DFT results

rhombohedral lanthanum oxide fluoride by DFT-r2SCAN -> r2SCAN gap without the coupling 4.67 eV
Mg₄In₃Ga₂ (space group C2/m, monoclinic) by DFT-r2SCAN -> colour CIELAB (L*) 91, colour CIELAB (a*) -2, colour CIELAB (b*) -1, colour CIELAB (C*) 2